Simulation summary

r2SCAN+rVV10 gives a slab model of the tetragonal HfO2 (112) surface (P42/nmc, free-standing, 8 cation layers) (H2O adsorbed on both surfaces at 3 per 36 Å² each, indexed to lattice parameters 3.6, 3.6 and 5.2 Å) (remark: not checked against measurements; it may have no barrier to the lower form; some molecules are loosely bound and turn easily; sensitive to the arrangement of H; only metastable) a magnitude of the difference between its faces' vacuum levels of 0.00 eV and a change in ionisation energy from the bare film (from the bulk band edge, mean of both faces) of 0.02 eV.
r2SCAN+rVV10 predicts that a slab model of the tetragonal ZrO2 (100) surface (P42/nmc, free-standing, 8 cation layers) (HF adsorbed on both surfaces at 1 per 37 Å² each, indexed to lattice parameters 3.6, 3.6 and 5.2 Å) (remark: not checked against measurements; sensitive to the arrangement of H) has a magnitude of the difference between its faces' vacuum levels of 0.00 eV.